Simulation summary

Sc₆Au₅Ga(010) slab (No. 65), 21.4 Å film; MACE-MPA-0 (machine-learned potential); surface formation energy: 0.97 J m-2
La₃In₂Ga₂(010) slab (No. 12), 8.3 Å film; HSE06 (remark: doubtful: it includes the strain energy of another functional's geometry); surface formation energy: 0.97 J m-2